Calculated properties

Ti6Rb2O13 (#12), at 300 K; r2SCAN; median speed (heat carriers along the worst direction): 2.2 km/s; median lifetime (heat carriers along the worst direction): 9.8 ps
CrSO4F (#15), at 300 K; r2SCAN+U; median speed (heat carriers along the worst direction): 1.9 km/s; median lifetime (heat carriers along the worst direction): 3.7 ps
PtBa5Se4 (#139), at 300 K; r2SCAN+rVV10; median speed (heat carriers along the worst direction): 1.3 km/s; median lifetime (heat carriers along the worst direction): 24 ps
CaSr2BaSb2O (#107), at 600 K; r2SCAN+rVV10; median speed (heat carriers along the worst direction): 1.7 km/s; median lifetime (heat carriers along the worst direction): 12 ps
HfTeSe (#12), at 300 K; r2SCAN+rVV10; median speed (heat carriers along the worst direction): 1.1 km/s; median lifetime (heat carriers along the worst direction): 72 ps
fresnoite-type V3Rb2O8, at 300 K; r2SCAN+U; median speed (heat carriers along the best direction): 1.6 km/s; median lifetime (heat carriers along the best direction): 0.59 ps
CrEr3S6 (#58), at 600 K; r2SCAN; median speed (heat carriers along the worst direction): 1.6 km/s; median lifetime (heat carriers along the worst direction): 7.1 ps
AlGaTe2 (#187), at 300 K; r2SCAN+rVV10; median speed (heat carriers along the worst direction): 1.5 km/s; median lifetime (heat carriers along the worst direction): 100 ps